Rb2CoS2 (Ibam) was studied in r2SCAN+rVV10, where its RMS atomic displacement (S, a axis, 298 K) equals 0.144 Å, its rms displacement of S along the b axis at 298 K equals 0.141 Å and its S c-axis RMS displacement at 298 K equals 0.122 Å. BaZn2Sn2O7 (I4/mmm) was studied in DFT-r2SCAN, where its O c-axis RMS displacement at 298 K equals 0.096 Å and its u_rms of O perpendicular to c at 298 K equals 0.087 Å. Ca2AlGeP (P21/m) was studied in DFT-r2SCAN, where its RMS atomic displacement (Ge, a axis, 298 K) equals 0.102 Å, its rms displacement of Ge along the b axis at 298 K equals 0.097 Å, its Ge c-axis RMS displacement at 298 K equals 0.100 Å, its RMS atomic displacement (P, a axis, 298 K) equals 0.140 Å, its rms displacement of P along the b axis at 298 K equals 0.095 Å and its P c-axis RMS displacement at 298 K equals 0.092 Å. SrCaCo(PO4)2 (P-1) was studied in r2SCAN+U, where its RMS atomic displacement (Co, a axis, 298 K) equals 0.091 Å, its rms displacement of Co along the b axis at 298 K equals 0.085 Å, its Co c-axis RMS displacement at 298 K equals 0.085 Å, its RMS atomic displacement (P, a axis, 298 K) equals 0.076 Å, its rms displacement of P along the b axis at 298 K equals 0.073 Å and its P c-axis RMS displacement at 298 K equals 0.077 Å.